First-principles data

HSE06 on r²SCAN geometries predicts that a Ga atom (bonded to 4 O; 2.91 Å from the defect) at an O vacancy with one H 2.7 Å away (charge -1; as H on metal; the missing O was bonded to 1 Ga and 2 Zn; the metals nearest to the vacant site are Ga at 1.4 Å, Zn at 1.8 Å, Ga at 2.9 Å, Zn at 3.4 Å and Ga at 3.7 Å) in a-InGaZnO4 at a low density of 5.53 g/cm³ (remark: such values missed their lab check; a learned potential made the glass; metals trap two of the electrons, and in HSE06 such forms are almost never as stable as charge +1) has a NQCC C_Q for Ga-71 of -9.4 MHz.
DD-PBE0 on HSE06 geometries gives the (v_N + O_N) complex in wurtzite GaN (charge +1, spin 1/2, about Cs symmetry, nucleus: Ga with 3 N at 1.94 to 1.98 Å, 2.91 Å from the atom with the most spin) (remark: the isotropic part lacks core polarization) a gallium-69 contact hyperfine constant of 52.2 MHz and a dipolar hyperfine coupling T(⁶⁹Ga) (A∥ = A_iso + 2T) of 13.1 MHz.
r²SCAN ΔSCF on r²SCAN+rVV10 geometries predicts that a surface As atom (bonded to Ga, and to O and Ru of the adsorbate; 1.5 Å above the adsorbate-free surface's top heavy atom) beside intact adsorbed RuO4 on clean (110)-oriented In0.5Ga0.5As surface (coverage 0.69 × 10¹⁴ cm⁻²) (remark: its lab check passed, but had no case like this; the alloy is an ordered stand-in; a bond of the surface opens) has an As 3d5/2 initial-state shift vs. the substrate line of 1.06 eV.
RPBE-D3//r²SCAN+rVV10 predicts that Ta(NtBu)(NEt2)3 adsorbed on hydroxylated rutile SnO2(110), with 4.7 terminal OH and 4.7 bridging OH per nm² (coverage 0.58 per nm², reacted: TaC16H40N4 (with H from the surface, on O)) (remark: not checked against measurements; depends on the slab's thickness; other products may be lower) has a reactive adsorption energy from the gas (negative if exothermic) of -1.82 eV.
r2SCAN predicts that an O atom (bonded to 1 In and 4 Zn; 3.70 Å from the defect) at interstitial H (charge +1; as a hydroxyl; nearest metals Zn at 2.4 Å, Zn at 2.5 Å, Zn at 2.6 Å, Ga at 2.9 Å and Zn at 3.2 Å) in amorphous mixed oxide of indium, gallium and zinc in the atomic proportions 2:1:3 (remark: not checked against measurements; a learned potential made the glass; includes a lasting rearrangement of the glass; without the cell's charged background, about 0.2 eV higher per unit of positive charge; with the core hole its sign may differ) has an initial-state O 1s core-level binding energy shift relative to the O average in the defect-free film of 0.72 eV and an initial-state chemical shift of the O 1s XPS binding energy from the same atom's defect-free value of -0.04 eV.
harmonic transition-state theory on RPBE//rev-vdW-DF2 predicts that the conversion of surface-bound HCOOH to surface-bound HCOO and one H adatom on Mo(110) with acac preadsorbed at an areal density of 2.3 nm⁻² (1.75 nm² cell, acac: acetylacetonate) (remark: the layer has a lower arrangement that the search missed) has a log10 of the site-normalized backward rate constant in s⁻¹ at unit coverages, 300 °C of 1.1.
r²SCAN+rVV10//rev-vdW-DF2 predicts that the reaction 1/2 [RhCl(PF3)2]2(g) + 1/10 Si2H6(g) → Rh(s) + 2 PF3(g) + 1/5 SiCl2(g) + 3/5 HCl(g) (remark: this method missed its lab check, putting depositions too far uphill) has a reaction Gibbs energy at 200 °C with all gaseous species at partial pressures of 1 bar of -0.20 eV.
harmonic transition-state theory on rev-vdW-DF2 predicts that the formation of CHOH* and O* from HCOOH* on the Ir(111) slab with EtCp preadsorbed at a surface density of 1.2 nm⁻² (A = 1.61 nm²) (remark: this method missed its lab check on clean surfaces' barriers; any barrier to entering the layer is left out) has a base-10 logarithm of the reaction probability per incident gas molecule at 300 °C, if not blocked by the layer of -5.6.
PBE0-D3(BJ)/SMD//B3LYP-D4 predicts that the aqueous oxidation of the Ge-Si bond of Ge(OH)-Si at a corner of a ten-atom cage cut from silicon and capped with H, as on a (111) face, with Si elsewhere (a cluster model of SiGe) by H2O2 (3 additional explicit water molecules, 1 M etchant, stepwise oxidation, alternative to the lowest pathway found) (remark: this method missed its lab check; ωB97M-V's barriers for Ge and SiGe are far above those from measured etch rates) has a largest free energy barrier at 25 °C measured from the reactants or any preceding minimum of 84.9 kJ/mol.
PBEsol gives the band of the skeletal bend at CH bonded to two C and O (mixed with the rock of CH3 bonded to C; skeletal bend at Hf bonded to two Cl and three O; 2 modes per cell) at the reacting site after the step O-HfCl3* + iPrOH → O-HfCl2(OiPr)* + HCl (earlier: HfCl4 binds at O-H and loses Cl as HCl) on alpha-cristobalite SiO2 (101) surface carrying 4.9 × 10¹⁴ single silanols/cm² (simulation cell of 1.6 nm²) (remark: not checked against measurements; another conformer than in r2SCAN+rVV10; the product may have lower forms; rough, from few k-points) an IR intensity per cell summed over both in-plane directions of 18 km/mol.
r²SCAN+rVV10 predicts that the previously adsorbate-free (110) face of GaAs loaded with 2.2 HCl per square nanometer (cell area 1.35 nm²) (remark: from a provisional projection) has a Cl-Ga ICOHP (avg.), added Cl attached to 1 Ga of -6.41 eV and an average covalent bond order ICOBI between Cl and Ga for newly added Cl bonded to 1 Ga of 0.86.
DD-PBE0 on HSE06 geometries gives the (Be_Al + Be_Al) complex in wurtzite AlN (charge -1, spin 1/2, about Cs symmetry, nucleus: Be with 3 N at 1.71 to 1.73 Å, part of the defect, 2.6 Å from the atom with the most spin) an A_iso(⁹Be) of 1.52 MHz, a ⁹Be anisotropic hyperfine parameter b (A∥ = a + 2b) of -0.67 MHz, a C_Q(⁹Be) of 2.00 MHz and a Voronoi atomic spin population ρ of 0.013 electrons.
TASK predicts that C substituting for O near the a-SiO2/a-InGaZnO4 interface (4.0 Å into the a-InGaZnO4 from interface 1) (remark: one site in one model; shallow levels aren't counted; includes a wider rearrangement of the stack) has a lowest-formation-energy charge state with the Fermi level at the valence band edge of amorphous InGaZnO4 of 6 e and a stable charge state with the Fermi level at the conduction band minimum of a-InGaZnO4 of 4 e.
r2SCAN gives the recoil ejection of O from the surface of initially adsorbate-free Cu(111) slab with O added at an areal density of 6.1 nm⁻² (outward normal impulse on an outermost oxygen atom bound to the surface via 3 copper neighbors, 0.66 nm² simulation cell at 0 K) a mean length of its O-Cu bonds to the surface before the kick of 1.87 angstrom, a q(O) of the kicked atom (Bader partitioning, before recoil) of -0.93 e and a mean Bader charge on the bonded Cu neighbors before the kick of 0.28 e.
r2SCAN predicts that tetragonal (P42/nmc) ZrO2 with Ga on 9.38% of the cation sites and V on 9.38% of the cation sites (stress-free, one quasi-random Zr26Ga3V3O64 cell) (remark: not checked against measurements; the tetragonal cell is distorted, and is tetragonal only on average) has an average high-frequency dielectric constant ε_∞ of 5.12.
r²SCAN+rVV10 predicts that the band of the Si-H stretch of SiH bonded to three Si (2 modes per cell) at the reacting site after the step Br* + H* → HBr(g) (at two bonded surface atoms (Ge-Br and Ge-H)) on otherwise H-covered Si(110) (1.3 nm² cell) (remark: not checked against measurements; the product may have lower forms) has an IR intensity per cell with the field normal to the surface of 26 km/mol.